Relaxed structures from a DFT study of a Si vacancy near the interface of HfO2/SiO2 on Si(110)

They can include metastable forms and reference structures, such as a clean host or a free molecule. Learned potentials proposed many of the starting structures, and made any amorphous part.

A periodic cell (H4Hf34O130Si121, charge -1, net moment 1 μB), relaxed in r2SCAN:
289
Lattice="10.8885 0 0 0 11.549 0 -0.6497 0.8591 35.8661" pbc="T T T"
Si 2.437 5.859 0.221
Si 8.057 6.01 0.349
Si 6.757 7.992 0.344
Si 2.582 9.871 0.303
Si 6.798 3.97 0.418
Si 1.21 7.916 0.363
Si 7.954 10.055 0.415
Si 2.631 2.142 0.531
Si 6.541 0.393 0.586
Si 8.149 2.063 0.597
Si 1.147 3.946 0.6
Si 1.276 0.232 0.659
Si 3.969 5.974 2.144
Si 5.394 4.073 2.344
Si 9.38 5.991 2.341
Si 5.346 7.925 2.264
Si 10.772 7.928 2.346
Si 3.921 9.815 2.287
Si 3.967 2.184 2.442
Si 9.38 9.873 2.353
Si 5.225 0.216 2.465
Si 9.483 2.107 2.503
Si 10.744 4.067 2.517
Si 10.825 0.183 2.586
Si 2.65 5.998 4.193
Si 6.662 7.915 4.245
Si 6.68 0.194 4.317
Si 2.588 2.161 4.346
Si 6.707 4.076 4.301
Si 8.046 6.009 4.279
Si 1.239 7.904 4.281
Si 2.612 9.814 4.28
Si 8.05 9.828 4.306
Si 8.037 2.12 4.351
Si 1.258 4.1 4.382
Si 1.282 0.196 4.488
Si 5.335 0.206 6.238
Si 3.978 2.139 6.23
Si 5.349 4.055 6.222
Si 3.984 5.994 6.183
Si 9.403 5.999 6.206
Si -0.11 7.912 6.22
Si 5.341 7.928 6.196
Si 3.965 9.834 6.221
Si 9.423 2.118 6.279
Si 10.759 4.072 6.29
Si 9.414 9.841 6.255
Si -0.089 0.201 6.428
Si 2.603 2.121 8.133
Si 6.722 4.023 8.147
Si 2.585 5.979 8.116
Si 8.02 5.991 8.105
Si 1.249 7.931 8.141
Si 6.702 7.941 8.119
Si 6.699 0.201 8.161
Si 8.119 2.089 8.243
Si 1.238 4.048 8.211
Si 2.589 9.867 8.155
Si 8.117 9.862 8.23
Si 1.229 0.229 8.445
Si 5.313 4.026 10.027
Si 9.428 6.022 9.964
Si 5.262 7.88 9.982
Si -0.147 7.964 10.038
Si 5.282 11.754 10.043
Si 3.906 2.14 10.068
Si -0.161 4.092 10.133
Si 3.934 5.933 10.055
Si 3.927 9.824 10.093
Si 9.532 2.065 10.194
Si 9.536 9.997 10.188
Si 0.239 0.33 10.812
Si 2.178 1.976 11.69
Si 6.81 4.027 11.833
Si 8.08 5.974 11.842
Si 6.707 7.857 11.791
Si 1.266 7.843 11.901
Si 6.649 11.758 11.942
Si 8.052 2.08 12.011
Si 2.558 5.909 12.006
Si 2.486 9.835 11.974
Si 8.008 9.8 11.984
Si 1.075 4.024 12.134
Si -0.242 11.688 13.355
Si 3.636 2.248 13.478
Si 5.252 3.994 13.483
Si 5.071 0.421 13.655
Si 5.386 7.943 13.671
Si 4.074 9.866 13.731
Si 4.046 5.963 13.816
Si 9.299 5.952 13.822
Si -0.081 7.753 13.78
Si 9.473 9.661 13.826
Si 9.194 1.874 14.066
Si 10.474 3.942 14.123
O 1.145 0.352 14.336
H 5.682 0.77 14.947
H 8.331 6.155 14.939
O 6.38 8.29 14.937
O 3.096 2.725 15.023
O 5.492 3.779 15.153
O 0.813 7.766 15.206
O 3.445 5.412 15.292
O 8.777 9.324 15.311
O 8.24 1.461 15.389
O 3.869 9.507 15.356
O 0.265 4.192 15.648
Si 3.967 3.917 15.775
Si 7.275 9.213 15.901
Si 1.234 11.6 15.92
O 0.419 10.217 16.146
O 6.821 10.769 16.062
Si 0.85 8.704 16.507
Si 7.592 0.561 16.581
O 2.707 11.403 16.577
O 0.55 1.181 16.827
Si 3.386 9.945 16.811
Si -0.117 4.463 17.176
O 2.301 8.8 17.225
O 7.15 8.5 17.341
O 3.928 3.8 17.376
O 9.424 5.36 17.364
O 6.513 1.39 17.499
O -0.172 8.193 17.632
O 8.758 11.619 17.612
O 10.442 3.121 18.02
O 1.077 5.23 17.972
O 4.423 10.019 18.062
Si 0.505 1.852 18.278
O 7.045 5.87 18.62
Si 8.637 5.743 18.696
O 1.936 2.248 18.962
Si 6.49 1.791 19.072
O 8.968 7.32 19.154
Hf 6.833 7.926 19.151
Si 10.448 8.039 19.191
O 7.281 3.158 19.316
Hf 3.612 3.689 19.301
O -0.081 0.919 19.517
Hf 9.098 11.132 19.464
Si 1.251 5.572 19.565
O 4.75 7.944 19.617
Si 4.183 9.52 19.604
O 4.98 2.048 19.72
O 2.839 5.595 19.819
O 7.241 0.612 19.949
O 0.597 7.029 19.896
O 7.684 9.614 19.864
O 10.34 9.446 19.986
O 8.973 4.976 20.086
O 2.691 9.803 20.117
O 0.568 4.42 20.465
O 4.997 4.756 20.461
Hf 6.971 4.539 20.704
O 5.189 10.166 20.695
Hf 1.585 1.434 21.021
O 6.655 6.703 20.994
O 2.956 2.942 21.098
Hf 4.446 6.625 21.355
O 9.009 11.303 21.517
Hf 6.882 10.758 21.564
O 3.153 12.021 21.759
Hf 4.561 2.1 21.941
Hf 10.077 4.675 21.909
O 6.364 3.054 22.045
O 3.053 7.953 21.992
O 0.696 11.189 21.969
O 9.517 7.422 22.071
Hf 2.46 9.986 22.12
Hf 9.958 9.42 22.207
O 8.047 5.019 22.524
O 7.766 9.199 22.561
O 5.64 12.011 22.609
O 9.431 2.876 22.658
O 0.999 2.142 22.793
O 3.391 5.57 22.771
Hf 7.698 7.116 22.794
O 0.915 8.772 22.934
O 0.503 5.548 22.995
O 5.573 7.408 23.079
Hf 10.118 0.874 23.21
Hf 1.766 6.978 23.44
O 3.739 2.886 23.692
Hf 7.563 2.921 23.73
O 3.77 10.017 23.737
O 8.225 0.992 23.898
O 9.757 10.484 23.872
O 5.968 4.691 24.434
Hf 4.002 4.829 24.508
Hf 4.864 8.491 24.602
O 6.275 10.128 24.617
Hf 4.962 11.683 24.557
Hf 1.888 2.286 24.713
O 8.319 6.754 24.745
O 6.035 1.884 24.788
O 3.314 7.114 24.821
O 0.176 1.136 24.995
O 3.12 0.774 25.243
O 2.069 4.269 25.25
O 0.667 6.811 25.364
Hf 8.268 10.551 25.401
O 7.949 3.53 25.631
Hf 7.143 5.456 26.004
O 5.851 7.088 25.989
O 9.718 9.245 26.01
Hf 9.785 7.359 26.121
O 8.864 12.037 26.488
O 3.885 5.408 26.637
O 4.488 9.234 26.59
O 5.257 11.809 26.625
Hf 6.444 2.349 26.732
Hf 1.746 5.668 26.786
O 1.584 2.049 26.874
Hf -0.115 12.068 27.048
O 7.356 9.83 27.061
O 4.4 2.565 27.191
O 8.572 6.145 27.324
Hf 3.244 0.801 27.401
O 6.224 4.282 27.396
O 1.73 10.838 27.371
Hf 4.445 7.334 27.452
O 0.137 4.678 27.566
O 2.43 7.538 27.605
Hf 5.708 10.201 27.904
O -0.152 7.44 27.995
Hf 1.111 9.045 28.276
Hf 4.395 4.178 28.427
O 6.823 1.664 28.519
O -0.439 1.76 28.483
O 2.456 4.551 28.463
O -0.499 10.467 28.5
Hf 1.028 3.048 28.703
O 5.342 8.5 28.93
Hf 9.766 5.686 28.98
O 4.895 6.059 29.025
O 4.286 11.438 29.007
O 2.623 1.833 29.257
O 8.258 4.617 29.721
O 8.036 11.301 29.655
Si 9.502 10.649 29.857
Si 7.309 1.167 29.966
O 0.2 4.357 30.131
O 1.729 8.969 30.087
O 4.663 3.296 30.335
O 9.203 9.18 30.36
Hf 4.097 1.14 30.59
O 8.341 2.19 30.647
Hf 5.352 7.221 30.637
O 9.731 6.746 30.654
O 6.023 0.916 30.906
O -0.499 11.493 30.906
Si 8.176 3.747 31.076
O 7.217 7.548 31.056
Si 8.781 7.904 31.233
O 3.988 8.406 31.372
Si 2.394 8.495 31.508
O 0.428 2.322 31.625
Si 0.061 3.91 31.706
Si 5.186 4.048 31.735
O 4.822 5.598 31.71
O 6.788 3.912 31.876
O 1.798 7.048 31.926
O 9.396 4.096 32.108
O 3.298 11.783 32.133
Si -0.221 0.915 32.154
O 1.118 4.662 32.666
O 2.002 9.524 32.679
O 9.002 8.328 32.78
O 4.448 3.119 32.861
O 9.314 1.156 32.996
O 0.873 11.805 33.125
Si 1.299 6.198 33.202
Si 2.289 11.039 33.165
O -0.177 6.615 33.677
Si 9.601 7.684 34.119
Si 4.397 3.071 34.498
O 2.285 6.413 34.49
Si 9.007 1.17 34.581
O 2.758 10.959 34.724
O 8.444 6.903 34.93
O 5.088 1.704 35.048
O 8.195 2.516 34.994
O 2.852 3.074 34.978
O 5.163 4.42 34.999
O -0.586 8.835 35.018
H 5.207 8.831 35.014
O 8.218 11.346 34.957
O -0.469 1.247 35.323
H -0.446 4.631 35.324

A periodic cell (H4Hf34O130Si121, charge -1, net moment 1 μB), relaxed in r2SCAN:
289
Lattice="10.8885 0 0 0 11.549 0 -0.6497 0.8591 35.8661" pbc="T T T"
Si 2.394 5.844 0.215
Si 8.008 5.992 0.327
Si 6.701 7.974 0.329
Si 2.546 9.854 0.317
Si 6.747 3.947 0.411
Si 1.17 7.903 0.358
Si 7.901 10.036 0.393
Si 2.578 2.116 0.524
Si 6.487 0.37 0.568
Si 8.101 2.036 0.592
Si 1.103 3.926 0.576
Si 1.232 0.199 0.723
Si 3.915 5.95 2.131
Si 5.288 7.902 2.248
Si 5.332 4.043 2.334
Si 9.338 5.972 2.309
Si 10.716 7.917 2.322
Si 3.867 9.8 2.3
Si 9.339 9.866 2.324
Si 5.17 0.201 2.443
Si 9.441 2.078 2.488
Si 3.893 2.154 2.453
Si 10.691 4.042 2.487
Si 10.786 0.164 2.688
Si 2.561 5.974 4.15
Si 8.009 5.981 4.246
Si 6.62 7.882 4.21
Si 6.632 0.178 4.284
Si 7.992 2.098 4.32
Si 6.662 4.056 4.278
Si 1.175 7.892 4.252
Si 2.542 9.804 4.291
Si 7.99 9.807 4.252
Si 2.522 2.129 4.377
Si 1.192 4.066 4.355
Si 1.205 0.173 4.669
Si 3.893 5.969 6.115
Si 5.255 7.875 6.122
Si 5.255 0.201 6.175
Si 5.259 4.053 6.161
Si 9.371 5.972 6.169
Si 10.726 7.895 6.192
Si 3.924 9.808 6.195
Si 9.328 9.805 6.208
Si 3.906 2.134 6.26
Si 9.357 2.105 6.262
Si 10.722 4.04 6.279
Si 10.671 11.706 6.691
Si 6.573 7.849 8.044
Si 2.481 1.914 8.115
Si 7.935 2.151 8.119
Si 6.605 4.075 8.076
Si 2.549 5.95 8.075
Si 7.985 5.973 8.057
Si 1.259 7.95 8.069
Si 7.908 9.761 8.075
Si 2.539 9.933 8.088
Si 6.613 11.74 8.084
Si 1.268 3.963 8.153
Si -0.137 11.726 9.323
Si 9.434 2.079 9.928
Si 9.432 5.986 9.899
Si -0.148 7.926 9.94
Si 9.375 9.856 9.894
Si 3.886 2.15 9.971
Si -0.158 4.049 10.034
Si 5.296 4.029 10.013
Si 3.896 5.924 10.03
Si 5.224 7.869 9.955
Si 3.908 9.826 10.002
Si 5.252 11.759 9.995
Si 1.105 11.728 11.433
Si 6.734 7.877 11.737
Si 2.361 2.148 11.782
Si 6.877 4.004 11.776
Si 8.103 5.983 11.788
Si 1.238 7.869 11.845
Si 8.136 2.031 11.912
Si 8.055 9.836 11.87
Si 2.499 9.857 11.907
Si 6.669 11.764 11.856
Si 2.529 5.933 11.976
Si 1.027 4.05 12.096
Si 5.372 4.057 13.489
Si -0.122 11.708 13.491
Si 5.14 0.423 13.607
Si 3.801 2.315 13.556
Si 5.401 8.005 13.623
Si 4.078 9.904 13.689
Si 4.087 5.991 13.76
Si 9.291 5.987 13.793
Si -0.076 7.779 13.751
Si 9.5 9.691 13.759
Si 9.247 1.884 14.03
Si 10.457 3.979 14.117
O 1.232 11.866 14.499
H 5.795 0.684 14.893
H 8.307 6.205 14.894
O 6.361 8.352 14.921
O 3.259 2.773 15.095
O 5.626 3.909 15.168
O 0.828 7.809 15.169
O 8.76 9.397 15.226
O 8.28 1.434 15.335
O 3.528 5.471 15.267
O 3.842 9.616 15.321
O 0.262 4.212 15.639
Si 4.1 4.012 15.8
Si 7.288 9.242 15.884
O 6.841 10.789 16.125
Si 1.264 11.575 16.079
O 0.426 10.203 16.281
Si 0.89 8.671 16.52
Si 7.638 0.589 16.578
Si 3.425 9.921 16.827
O 2.715 11.38 16.768
O 0.556 1.195 16.898
Si -0.111 4.49 17.171
O 2.366 8.733 17.192
O 7.218 8.484 17.306
O 4.046 3.91 17.401
O 9.429 5.384 17.354
O 6.572 1.448 17.485
O -0.108 8.103 17.637
O 8.812 11.666 17.609
O 10.443 3.158 18.026
O 1.085 5.248 17.974
O 4.494 9.947 18.052
Si 0.514 1.907 18.325
O 7.063 5.885 18.625
Si 8.655 5.758 18.698
O 1.958 2.306 18.973
Si 6.53 1.821 19.067
Hf 6.863 7.945 19.129
O 8.987 7.335 19.157
Si 10.479 8.03 19.198
O 7.321 3.184 19.329
Hf 3.655 3.717 19.309
Hf 9.133 11.15 19.459
O -0.063 0.976 19.565
Si 1.267 5.566 19.573
O 4.782 7.93 19.634
Si 4.218 9.503 19.606
O 5.019 2.069 19.716
O 2.854 5.596 19.822
O 7.714 9.637 19.837
O 7.272 0.63 19.935
O 0.606 7.015 19.931
O 10.377 9.456 19.96
O 9.003 4.997 20.088
O 2.725 9.805 20.105
O 0.591 4.404 20.468
O 5.025 4.779 20.483
Hf 7.001 4.562 20.716
O 5.22 10.165 20.69
Hf 1.616 1.469 21.038
O 6.697 6.727 20.995
O 2.999 2.961 21.111
Hf 4.488 6.644 21.379
O 9.038 11.315 21.509
Hf 6.909 10.775 21.552
O 3.182 12.036 21.754
Hf 10.105 4.68 21.912
Hf 4.595 2.112 21.951
O 3.085 7.969 21.996
O 0.725 11.205 21.973
O 6.396 3.067 22.05
O 9.55 7.45 22.079
Hf 2.493 10.003 22.113
Hf 9.992 9.441 22.203
O 8.079 5.037 22.53
O 7.784 9.218 22.544
O 5.669 12.016 22.611
O 9.458 2.886 22.667
O 1.026 2.157 22.81
O 3.411 5.586 22.783
Hf 7.73 7.14 22.792
O 0.947 8.793 22.93
O 0.528 5.563 22.99
O 5.602 7.418 23.086
Hf 10.142 0.885 23.216
Hf 1.789 6.996 23.441
O 3.762 2.89 23.704
Hf 7.589 2.929 23.738
O 3.798 10.033 23.734
O 8.25 1.002 23.901
O 9.772 10.489 23.872
O 5.982 4.702 24.434
Hf 4.015 4.833 24.516
Hf 4.884 8.504 24.608
O 6.301 10.136 24.626
Hf 4.989 11.691 24.566
Hf 1.911 2.289 24.73
O 8.331 6.782 24.749
O 6.058 1.893 24.789
O 3.33 7.14 24.825
O 0.195 1.136 25.002
O 3.145 0.776 25.255
O 2.081 4.273 25.258
O 0.678 6.818 25.365
Hf 8.29 10.555 25.413
O 7.964 3.543 25.637
Hf 7.154 5.471 26.002
O 5.86 7.098 25.994
O 9.756 9.264 26.026
Hf 9.801 7.374 26.125
O 8.875 12.045 26.496
O 3.889 5.421 26.639
O 4.506 9.25 26.593
O 5.288 11.822 26.635
Hf 6.455 2.361 26.738
Hf 1.749 5.674 26.793
O 1.597 2.051 26.884
O 7.375 9.822 27.066
Hf -0.101 12.071 27.058
O 4.408 2.573 27.19
O 8.583 6.153 27.322
Hf 3.26 0.804 27.412
O 6.229 4.298 27.39
O 1.739 10.844 27.38
Hf 4.449 7.347 27.454
O 0.144 4.678 27.569
O 2.436 7.549 27.608
Hf 5.729 10.207 27.913
O -0.14 7.437 27.997
Hf 1.112 9.053 28.28
Hf 4.404 4.187 28.428
O 6.828 1.702 28.534
O -0.43 1.764 28.491
O 2.464 4.554 28.467
O -0.492 10.478 28.517
Hf 1.036 3.052 28.711
O 5.34 8.511 28.938
Hf 9.764 5.684 28.982
O 4.894 6.07 29.026
O 4.301 11.446 29.015
O 2.628 1.831 29.265
O 8.033 11.319 29.642
O 8.253 4.618 29.726
Si 9.493 10.655 29.864
Si 7.308 1.182 29.974
O 0.195 4.357 30.133
O 1.721 8.98 30.092
O 4.664 3.3 30.33
O 9.163 9.185 30.345
Hf 4.096 1.144 30.606
O 9.725 6.756 30.644
Hf 5.336 7.224 30.646
O 8.341 2.196 30.669
O 6.024 0.922 30.914
O -0.52 11.484 30.935
Si 8.166 3.755 31.085
O 7.203 7.533 31.054
Si 8.765 7.906 31.225
O 3.973 8.41 31.382
Si 2.378 8.505 31.518
O 0.412 2.322 31.627
Si 0.05 3.911 31.708
Si 5.172 4.05 31.738
O 4.802 5.598 31.712
O 6.775 3.919 31.882
O 1.773 7.061 31.928
O 9.388 4.11 32.113
O 3.29 11.787 32.147
Si -0.23 0.919 32.173
O 1.109 4.665 32.663
O 1.984 9.538 32.685
O 4.416 3.109 32.845
O 8.986 8.333 32.767
O 9.317 1.168 33.027
O 0.867 11.825 33.149
Si 1.273 6.203 33.2
Si 2.279 11.048 33.184
O -0.208 6.608 33.669
Si 9.566 7.677 34.11
Si 4.353 3.046 34.486
O 2.257 6.414 34.487
Si 8.96 1.143 34.599
O 2.734 10.959 34.745
O 8.396 6.898 34.904
O 8.131 11.325 34.91
O 5.052 1.679 35.018
O 8.155 2.499 34.99
O 2.81 3.035 34.974
O 5.117 4.395 34.987
O -0.623 8.827 35.01
H 5.162 8.819 34.991
H -0.484 4.612 35.294
O -0.565 1.161 35.429

A periodic cell (H4Hf34O130Si121), relaxed in r2SCAN:
289
Lattice="10.8885 0 0 0 11.549 0 -0.6497 0.8591 35.8661" pbc="T T T"
Si 2.394 5.844 0.199
Si 8.007 5.99 0.319
Si 1.171 7.904 0.344
Si 6.698 7.97 0.316
Si 2.548 9.853 0.301
Si 6.746 3.946 0.404
Si 7.892 10.034 0.378
Si 2.572 2.116 0.509
Si 6.483 0.37 0.557
Si 8.099 2.034 0.581
Si 1.099 3.928 0.564
Si 1.232 0.195 0.712
Si 3.915 5.95 2.12
Si 5.288 7.901 2.237
Si 5.33 4.043 2.328
Si 9.339 5.976 2.301
Si 10.719 7.918 2.311
Si 3.867 9.799 2.288
Si 9.339 9.864 2.31
Si 5.166 0.2 2.434
Si 3.891 2.153 2.438
Si 9.443 2.078 2.476
Si 10.688 4.043 2.476
Si 10.784 0.162 2.677
Si 2.56 5.974 4.136
Si 8.014 5.985 4.237
Si 1.173 7.891 4.242
Si 6.62 7.886 4.2
Si 7.996 9.808 4.241
Si 6.639 0.177 4.264
Si 7.995 2.097 4.307
Si 1.19 4.068 4.342
Si 6.671 4.062 4.264
Si 2.536 9.804 4.273
Si 2.512 2.127 4.354
Si 1.198 0.171 4.658
Si 3.884 5.97 6.103
Si 5.261 7.862 6.117
Si 5.28 0.197 6.163
Si 3.942 2.136 6.199
Si 5.279 4.07 6.15
Si 9.365 5.977 6.167
Si 10.722 7.899 6.178
Si 3.938 9.815 6.163
Si 9.321 9.808 6.209
Si 9.347 2.108 6.256
Si 10.711 4.04 6.259
Si 10.663 0.16 6.683
Si 6.567 7.848 8.043
Si 2.602 2.022 8.097
Si 7.934 2.15 8.12
Si 6.604 4.078 8.076
Si 2.562 5.949 8.074
Si 7.987 5.972 8.058
Si 1.225 7.965 8.072
Si 7.9 9.757 8.076
Si 2.622 9.872 8.093
Si 6.613 11.741 8.088
Si 1.22 3.967 8.153
Si 10.692 11.705 9.366
Si 9.409 2.083 9.947
Si 9.426 5.983 9.903
Si 9.341 9.836 9.914
Si 3.906 2.146 10.015
Si 5.306 4.039 10.019
Si 3.886 5.922 10.041
Si -0.155 7.923 9.96
Si 5.229 7.856 9.958
Si 3.919 9.831 10.043
Si 5.272 11.756 10.012
Si -0.168 4.04 10.056
Si 1.087 11.721 11.446
Si 6.727 7.873 11.748
Si 2.343 2.142 11.79
Si 6.876 4.007 11.79
Si 8.105 5.983 11.799
Si 8.129 2.032 11.937
Si 1.233 7.865 11.859
Si 8.046 9.83 11.9
Si 2.487 9.855 11.928
Si 6.668 11.762 11.885
Si 2.524 5.93 11.987
Si 1.02 4.05 12.112
Si 5.36 4.058 13.492
Si -0.128 11.709 13.511
Si 5.128 0.423 13.626
Si 3.791 2.312 13.559
Si 5.396 8.003 13.637
Si 4.074 9.902 13.71
Si 4.081 5.992 13.773
Si 9.287 5.987 13.807
Si -0.075 7.774 13.771
Si 9.502 9.687 13.785
Si 9.242 1.885 14.054
Si 10.451 3.978 14.137
O 1.234 11.874 14.497
H 5.776 0.696 14.913
H 8.296 6.206 14.9
O 6.371 8.354 14.913
O 3.244 2.776 15.086
O 5.611 3.901 15.164
O 0.836 7.8 15.176
O 8.763 9.384 15.241
O 8.27 1.436 15.341
O 3.519 5.467 15.268
O 3.846 9.604 15.333
O 0.263 4.217 15.642
Si 4.088 4.007 15.811
Si 7.286 9.24 15.9
O 6.841 10.791 16.108
Si 1.269 11.575 16.082
O 0.437 10.197 16.257
Si 0.895 8.668 16.529
Si 7.636 0.584 16.593
Si 3.429 9.919 16.843
O 2.724 11.381 16.759
O 0.556 1.191 16.897
Si -0.113 4.491 17.181
O 2.368 8.733 17.199
O 9.424 5.381 17.349
O 7.205 8.481 17.312
O 4.036 3.9 17.402
O 6.567 1.442 17.489
O -0.11 8.11 17.639
O 8.814 11.656 17.605
O 10.442 3.151 18.019
O 1.082 5.253 17.972
O 4.499 9.953 18.06
Si 0.515 1.903 18.329
O 7.061 5.887 18.619
Si 8.651 5.757 18.697
O 1.959 2.303 18.972
Si 6.528 1.82 19.075
Hf 6.86 7.942 19.147
O 8.988 7.333 19.153
Si 10.477 8.029 19.204
O 7.319 3.184 19.325
Hf 3.656 3.717 19.323
Hf 9.13 11.146 19.468
O -0.065 0.971 19.563
Si 1.267 5.566 19.575
O 4.781 7.93 19.636
Si 4.221 9.505 19.618
O 5.017 2.067 19.719
O 2.854 5.594 19.818
O 7.715 9.635 19.838
O 7.272 0.627 19.936
O 0.609 7.017 19.93
O 10.377 9.457 19.962
O 9.003 4.994 20.084
O 2.728 9.811 20.108
O 0.59 4.401 20.463
O 5.027 4.781 20.486
Hf 7.003 4.559 20.719
O 5.227 10.163 20.699
Hf 1.616 1.464 21.044
O 6.703 6.728 20.993
O 2.998 2.96 21.113
Hf 4.49 6.647 21.391
O 9.039 11.314 21.511
Hf 6.913 10.777 21.566
O 3.183 12.036 21.762
Hf 10.106 4.676 21.913
Hf 4.595 2.113 21.962
O 6.398 3.067 22.05
O 3.087 7.97 21.998
O 0.725 11.205 21.974
O 9.554 7.451 22.077
Hf 2.494 10.003 22.121
Hf 9.996 9.441 22.209
O 8.083 5.038 22.527
O 7.787 9.217 22.546
O 5.67 12.018 22.614
O 9.458 2.885 22.668
O 1.026 2.159 22.809
O 3.412 5.585 22.783
Hf 7.737 7.139 22.796
O 0.949 8.792 22.935
O 0.53 5.56 22.988
O 5.606 7.415 23.086
Hf 10.143 0.886 23.222
Hf 1.789 6.993 23.445
O 3.764 2.893 23.706
Hf 7.589 2.928 23.742
O 3.8 10.031 23.737
O 8.249 1 23.9
O 9.774 10.489 23.875
O 5.987 4.701 24.434
Hf 4.02 4.838 24.52
Hf 4.889 8.502 24.61
O 6.304 10.135 24.626
Hf 4.99 11.69 24.57
Hf 1.912 2.292 24.731
O 6.059 1.893 24.793
O 8.337 6.781 24.751
O 3.335 7.134 24.825
O 0.196 1.141 25.004
O 3.146 0.779 25.254
O 2.085 4.276 25.259
O 0.681 6.819 25.364
Hf 8.292 10.554 25.419
O 7.969 3.542 25.639
Hf 7.158 5.469 26.004
O 5.864 7.097 25.994
O 9.76 9.266 26.03
Hf 9.804 7.375 26.128
O 8.876 12.047 26.497
O 3.894 5.42 26.641
O 4.51 9.248 26.591
O 5.287 11.82 26.636
Hf 6.462 2.359 26.741
Hf 1.752 5.677 26.794
O 1.6 2.053 26.883
O 7.379 9.822 27.072
Hf -0.1 12.073 27.059
O 4.414 2.571 27.193
O 8.586 6.155 27.325
Hf 3.262 0.805 27.411
O 6.235 4.296 27.392
O 1.743 10.846 27.379
Hf 4.453 7.347 27.454
O 0.146 4.679 27.57
O 2.441 7.55 27.607
Hf 5.73 10.207 27.912
O -0.135 7.437 28
Hf 1.118 9.054 28.277
Hf 4.406 4.189 28.424
O 6.836 1.689 28.534
O -0.425 1.763 28.495
O 2.467 4.559 28.468
O -0.486 10.478 28.517
Hf 1.041 3.054 28.706
O 5.336 8.514 28.94
Hf 9.768 5.684 28.98
O 4.9 6.07 29.028
O 4.303 11.446 29.015
O 2.633 1.835 29.265
O 8.257 4.62 29.73
O 8.046 11.316 29.661
Si 9.509 10.658 29.869
Si 7.315 1.179 29.978
O 0.199 4.355 30.135
O 1.732 8.988 30.091
O 4.673 3.301 30.329
O 9.197 9.188 30.363
Hf 4.102 1.145 30.598
Hf 5.342 7.23 30.64
O 8.346 2.196 30.673
O 9.733 6.751 30.651
O 6.028 0.924 30.917
O -0.495 11.49 30.934
O 7.211 7.543 31.041
Si 8.171 3.756 31.087
Si 8.773 7.904 31.22
O 3.982 8.413 31.391
Si 2.387 8.512 31.513
O 0.426 2.326 31.643
Si 0.055 3.912 31.707
Si 5.181 4.055 31.73
O 4.812 5.603 31.714
O 6.782 3.919 31.889
O 1.778 7.068 31.928
O 9.393 4.108 32.118
Si -0.216 0.92 32.173
O 3.295 11.795 32.151
O 1.112 4.669 32.667
O 1.989 9.54 32.688
O 4.42 3.118 32.843
O 8.978 8.321 32.772
O 9.325 1.163 33.025
Si 1.282 6.206 33.191
Si 2.285 11.051 33.177
O 0.871 11.828 33.166
O -0.192 6.615 33.687
Si 9.568 7.674 34.107
Si 4.349 3.051 34.474
O 2.268 6.411 34.486
Si 8.954 1.138 34.587
O 2.744 10.958 34.745
O 8.407 6.887 34.913
O 8.117 11.324 34.899
O 5.045 1.683 35.019
O 8.152 2.496 34.986
O 2.806 3.037 34.968
O 5.108 4.397 34.994
H 5.149 8.815 34.988
O 10.253 8.83 35.017
H -0.495 4.611 35.291
O -0.586 1.146 35.445
